DFT results

## GaCuNiGe [Pmc21, orthorhombic]
r2SCAN results
density: 7.97 g/cm³
cohesive energy: 3.94 eV/atom
states at Fermi level: 0.267 per eV per atom

## Co8TiSe18 [R-3m]
r²SCAN+rVV10 results
density: 6.50 g/cm³
cohesive energy: 3.87 eV/atom
states at Fermi level: 0.41 per eV per atom

## Bi3YS6 [R-3m, rhombohedral]
r²SCAN+rVV10 results
density: 5.80 g/cm³
energy above competing phases: 53 meV/atom
cohesive energy: 3.94 eV/atom

## V2SnBr6 [P2/m, monoclinic]
r²SCAN+rVV10 results
density: 4.41 g/cm³
cohesive energy: 3.52 eV/atom